Simulation summary

With HSE06 ΔSCF on r2SCAN geometries, we obtain for a Ga atom (with a share of the trapped electrons; neighbours O at 1.85, 1.91 and 1.95 Å; nearest metal Ga at 2.37 Å; 1.92 Å from the defect) at an O vacancy (charge 0; the missing O was bonded to 3 Ga; nearest metals Ga at 1.7 Å, Ga at 1.9 Å, Ga at 2.4 Å, Ga at 2.8 Å and Zn at 3.3 Å) in amorphous InGaZnO4 (cooled at 3 K/ps) (remark: not checked against measurements; a learned potential made the glass) a Ga 2p core-level shift (CLS) from the mean Ga binding energy in the pristine film of -0.18 eV.